Calculated properties

compound & space group & theory & remark & net magnetic moment [μB/atom] \\
\hline
kanonaite (AlMnSiO$_5$) & - & r2SCAN+U & - & 0.00 \\
Zr4AlC2 & Cmcm & DFT (PBEsol) & - & 0.00 \\
GaBi$_3$O$_6$ & No. 36 & r2SCAN meta-GGA & - & 0.00 \\
In$_2$Cs$_3$I$_7$ & No. 139 & r2SCANh & - & 0.00 \\
GaPt$_3$La$_2$Si$_4$ & No. 72 & r2SCAN meta-GGA & - & 0.00 \\
Mg$_2$OSe & No. 129 & r2SCAN+rVV10 & - & 0.00 \\
GaCdCuS$_3$ & No. 20 & r2SCAN+rVV10 & - & 0.00 \\
AgAsS & No. 62 & HSE06 hybrid DFT & - & 0.00 \\
Hf4NiGe4 & Pnma & DFT (PBEsol) & - & 0.00 \\
L12 La3In & Pm-3m & r2SCAN meta-GGA & the magnetic order is undecided & 0.24 \\
Mn$_6$N$_5$ & No. 12 & r2SCAN meta-GGA & - & 0.00 \\
Mn2Pd7Sn3 & I4/mmm & r2SCAN meta-GGA & the magnetic order is undecided & 0.75 \\
TiSc$_3$O$_6$ & No. 206 & r2SCAN meta-GGA & the magnetic order is undecided & 0.10 \\
La2Ir2Sn & C2/c & r2SCAN+rVV10 & - & 0.00 \\
Zr2O(PO4)2 & Cmce & r2SCAN meta-GGA & - & 0.00 \\
Sr$_3$Sb$_2$O & No. 63 & r2SCAN+rVV10 & - & 0.00 \\
SnIn$_4$S$_4$ & No. 205 & HSE06 hybrid DFT & - & 0.00 \\
HfSe$_2$S & No. 11 & HSE06+D3 & - & 0.00 \\
Sn$_2$MoNb$_4$Si & No. 140 & r2SCAN meta-GGA & - & 0.00 \\
Mg$_{15}$AgSi$_8$O$_{32}$ & No. 12 & r2SCAN0 & the magnetic order is undecided & 0.02 \\
Ca2MnIrO6 & #14 & r2SCAN meta-GGA & - & 0.20 \\
Hf$_7$CrZn$_{16}$O$_{32}$ & No. 12 & r2SCANh & the magnetic order is undecided & 0.04 \\
PdP & P63/mmc & r2SCAN meta-GGA & - & 0.00 \\
TlTc$_2$Zr$_3$ & No. 164 & r2SCAN meta-GGA & - & 0.00 \\